Calculated properties

formula & symmetry & system & theory & remark & substitution energy E_sub [eV] \\
\hline
tetragonal MgBi$_{2}$O$_{6}$ & P4$_{2}$/mnm, No. 136 & Ir replacing Bi, substituted fraction x = 1/8 & SevenNet-l3i5 (machine-learned potential) & - & 0.50 \\
SrLa2AlO & P2/m & N_O defect, 1 out of 6 & PBEsol & - & 2.85 \\
BaLa2Te4 & Cmcm & As_Te defect (next to 2 Ba and 2 La), 1 out of 16 & PBEsol & - & 2.02 \\
Y3Pt2Si3 & Cmcm & As substituting for Si (9-fold site), 1 in 18 & SevenNet-0 (machine-learned potential) & - & -0.67 \\
Nb2CSi & P63/mmc & Hf substituting for Nb, 1 in 16 & PET-OMat-S (machine-learned potential) & - & -0.54 \\
Sr9Sn3O2 & P-3m1 & Sb substituting for Sn (site 2 of 2), 1 in 6 & r2SCAN & - & -0.39 \\
ZrNbSe2Te2 & P2/m & Bi substituting for Te, 1 in 8 & mBEEF & doubtful: it includes the strain energy of another functional's geometry & 1.33 \\
Cd2Zn3Te5 & Cm & Cu_Cd defect (site 2 of 2), 1 out of 6 & PET-OMat-S (machine-learned potential) & - & 0.83 \\
TiCu2Al & P4mm & Sc_Ti defect (site 2 of 3), 1 out of 12 & PBEsol & - & 0.29 \\
Heusler FeCo2Ga & - & Sc_Fe defect, 1 out of 8 & optPBE-vdW & doubtful: it includes the strain energy of another functional's geometry & -0.71 \\
Pd3Tl2Se2 & R-3m & P substituting for Se, 1 in 8 & r2SCAN & - & 0.52 \\
InAl3N2P2 & P3m1 & Ga_Al defect (site 2 of 3), 1 out of 12 & r2SCAN & - & 1.12 \\